{"formula": "elementary step H₂O* + Cl* → HCl* + OH* on Rh(100)", "xc": "harmonic transition-state theory on RPBE//rev-vdW-DF2", "remark": "only an estimate, as no saddle converged; a reactant or product has no intact minimum", "log10 of the forward rate constant in s⁻¹ (200 °C, per site at unit coverages)": -3.0, "log10 of the forward rate constant in s⁻¹ (300 °C, per site at unit coverages)": -0.2, "log10 of the forward rate constant in s⁻¹ (400 °C, per site at unit coverages)": 1.8}
{"formula": "CHCHCCH* dissociation into C₂H₂* and CHC* on Ir(100)", "xc": "harmonic transition-state theory on optB88-vdW//rev-vdW-DF2", "remark": "the same calculation in rev-vdW-DF2 missed its lab check on barriers", "log10 of the forward rate constant in s⁻¹ (200 °C)": 0.9, "log10 of the forward rate constant in s⁻¹ (300 °C)": 3.1, "log10 of the forward rate constant in s⁻¹ (400 °C)": 4.7, "log10 of the backward rate constant in s⁻¹ (300 °C, per site at unit coverages)": -0.1}
{"formula": "surface reaction CH₃CH₂OH_ads → CH₃CHOH_ads + H_ads on Ru(0001) with 2.9 × 10¹⁴ cm⁻² of preadsorbed CH₂CHCH₂", "case": "in-plane cell area 1.02 nm²", "xc": "harmonic transition-state theory on rev-vdW-DF2", "remark": "this method missed its lab check on clean surfaces' barriers", "log10 of the forward rate constant in s⁻¹ (200 °C)": 4.3, "log10 of the forward rate constant in s⁻¹ (300 °C)": 5.6, "log10 of the forward rate constant in s⁻¹ (400 °C)": 6.6, "log10 of the backward rate constant in s⁻¹ (300 °C, per site at unit coverages)": 3.8}